When AgPdSn [Amm2] is calculated with PET-OMat-S (machine-learned potential), the volume per atom is 19.0 Å3/atom.

We ran r²SCAN+D3(BJ) on Sb3InSe2S2Te2 [Cm] and found that its volume per atom is 27.4 Å3/atom.